Computed values

HSE06 predicts that MoIr3 (P63/mmc) (remark: doubtful: it includes the strain energy of another functional's geometry) has an energy of formation of -0.38 eV per atom. HSE06 predicts that CaScInO4 (Cmc21) has an energy of formation of -2.76 eV per atom. AM05 gives Ga5Sb3Se3 (Pmm2) (remark: doubtful: it includes the strain energy of another functional's geometry) an energy of formation of -0.31 eV per atom. r2SCAN gives MgYPt2 (Fm-3m) an energy of formation of -1.07 eV per atom. LDA gives Sr8SnPbO12 (R-3) an energy of formation of -2.73 eV per atom. PBEsol gives BaNi2P2O8 (R-3) an energy of formation of -2.06 eV per atom. r2SCAN+D3(BJ)-ATM+SOC predicts that Ru2PtCuAl2 (Cmmm) has an energy of formation of -0.52 eV per atom. r2SCAN-L gives Au5Al (P-62m) (remark: doubtful: it includes the strain energy of another functional's geometry) an energy of formation of -0.08 eV per atom. HSE06 gives Cs2UI4Br2 (I4/mmm) (remark: doubtful: it includes the strain energy of another functional's geometry) an energy of formation of -1.72 eV per atom. WC gives LaYMn2Al6 (Fm-3m) an energy of formation of -0.30 eV per atom. HSE06 gives Ru3Pt3Ag4Cu4 (P-1) an energy of formation of 0.13 eV per atom. rev-vdW-DF2 predicts that an ultrathin sheet of LuH2Br (R-3m) (1 layer) (remark: doubtful: it includes the strain energy of another functional's geometry) has an energy of formation of -1.18 eV per atom.